DFT results

orthorhombic calcium zirconium silicide (CaZrSi2) (space group Amm2, orthorhombic) by DFT-PBE (remark: without LO-TO splitting) -> top zone-centre optical mode 375 cm⁻¹
tetragonal WGeSi (space group I4mm, tetragonal) by DFT-PBE (remark: without LO-TO splitting) -> top zone-centre optical mode 360 cm⁻¹
Cd5SSe2Te2 (space group R3m) by PET-OMAD-S+D3(BJ) (machine-learned potential) (remark: without LO-TO splitting) -> top zone-centre optical mode 282 cm⁻¹
MnFeCo (space group I4mm) by PET-OMat-S (machine-learned potential) (remark: without LO-TO splitting) -> top zone-centre optical mode 287 cm⁻¹
hexagonal intermetallic CoCu (space group P-6m2, hexagonal) by MACE-MPA-0 (machine-learned potential) (remark: without LO-TO splitting) -> top zone-centre optical mode 245 cm⁻¹
Ru2CoNi (space group Pmmm) by DFT-PBEsol (remark: without LO-TO splitting) -> top zone-centre optical mode 248 cm⁻¹
monoclinic CoRuGeSi (space group P2_1, monoclinic) by SevenNet-l3i5 (machine-learned potential) (remark: without LO-TO splitting) -> top zone-centre optical mode 392 cm⁻¹
cubic intermetallic CoCuAl (space group F-43m, cubic) by DFT-PBEsol (remark: without LO-TO splitting) -> top zone-centre optical mode 311 cm⁻¹
tetragonal potassium copper manganese sulfide (KCuMnS2) (space group I-4m2, tetragonal) by MACE-MPA-0 (machine-learned potential) (remark: without LO-TO splitting) -> top zone-centre optical mode 253 cm⁻¹
TiPtNiAl3 (space group Amm2) by EAM (force field) (remark: doubtful: it relaxed to a cell whose proportions differ from the given one's by over 8%; without LO-TO splitting) -> top zone-centre optical mode 310 cm⁻¹
rhombohedral GeSb2Se2Te2 (space group R-3m, rhombohedral) by DFT (LDA) (remark: without LO-TO splitting) -> top zone-centre optical mode 178 cm⁻¹
WSiC2 (space group P63mc) by MACE-MPA-0 (machine-learned potential) (remark: without LO-TO splitting) -> top zone-centre optical mode 664 cm⁻¹
Pt2CdSn (space group P-6m2) by PET-OMAD-S (machine-learned potential) (remark: without LO-TO splitting) -> top zone-centre optical mode 167 cm⁻¹
orthorhombic intermetallic AuCuIn8 (space group C222, orthorhombic) by PET-MAD-S 1.6 (machine-learned potential) (remark: without LO-TO splitting) -> top zone-centre optical mode 164 cm⁻¹
ZrSn2S3Se3 (space group Cm) by MACE-MPA-0+D3(BJ) (machine-learned potential) (remark: without LO-TO splitting) -> top zone-centre optical mode 303 cm⁻¹
rhombohedral BiSnSbTe4 (space group R3m, rhombohedral) by DFT (LDA) (remark: without LO-TO splitting) -> top zone-centre optical mode 160 cm⁻¹